* Sc3AsSe2 (01-18) surface (space group R-3m, #166): r²SCAN surface energy 0.9 J/m^2
* tribarium silicate (Ba3SiO5) (space group I4/mcm, #140), (100) face: r²SCAN surface energy 0.8 J/m^2
* GaBa2LiP2Se (105) surface (space group I-4m2, #119): r²SCAN (remark: may be polar) surface energy 0.6 J/m^2
* ordered Mg0.5Zn0.5O (10-10) surface (space group P3m1, #156): r²SCAN surface energy 1.3 J/m^2
* Ga3OBr5 (010) surface (space group P-1, #2): r2SCAN+rVV10 surface energy 0.1 J/m^2
* Al6C5 (space group R-3c), (10-11) surface: r²SCAN (remark: perhaps lowered by a distortion) surface energy 0.5 J/m^2
* HfSc4N5 (010) surface (space group Immm, #71): r²SCAN surface energy 1.5 J/m^2
* Ir2PrSi2 (100) surface (space group Pnma, #62): r²SCAN surface energy 1.5 J/m^2